Calculated properties

| compound | space group | case | functional | remark | result |
|---|---|---|---|---|---|
| gaseous B(allyl)Me2⁻ | - | doublet, anion of: (allyl)dimethylborane | ωB97X-D3(BJ) | the ion is at best metastable | shortest B–C bond length (central atom to ligand) 1.637 angstrom; maximum B–C distance (central atom to ligand) 2.121 angstrom; C-B-C bond angle 112 °; smallest C-B-allyl angle 115 degrees; largest C-B-allyl angle 133 degrees |
| tantalum(IV) carbide | No. 225 | boron trapped by the tantalum vacancy, boron with 3 C in its first coordination shell | r2SCAN | - | shortest boron-carbon distance 1.63 angstrom; off-center displacement of B from the vacancy at the nearest ideal Ta site 1.06 angstrom |
| gaseous B(allyl)Cl2⁻ | - | doublet, anion of: (allyl)dichloroborane | ωB97X-D3(BJ) | - | shortest B–C bond length (central atom to ligand) 1.639 angstrom; maximum B–C distance (central atom to ligand) 2.086 angstrom; shortest B–Cl bond length (central atom to ligand) 1.897 angstrom; maximum B–Cl distance (central atom to ligand) 1.904 angstrom; Cl-B-Cl bond angle 109 °; smallest Cl-B-allyl angle 115 degrees |
| gaseous BMe3(AsH3)⁻ | - | doublet, in loosely held pieces, anion of: (arsine)trimethylboron | ωB97X-D3(BJ) | - | shortest d(B–C) 1.636 angstrom; B–As interatomic distance 3.360 angstrom |
| AlTi2C | No. 194 | B_i diffusion, highest saddle point along the three-dimensional migration path, B adjacent to 1 C and 2 Ti | r2SCAN | - | shortest boron-carbon distance 1.58 angstrom; shortest boron-titanium distance 1.94 angstrom; B offset from the nearest ideal Ti position 1.50 angstrom; jump length λ of the boron atom 3.35 angstrom |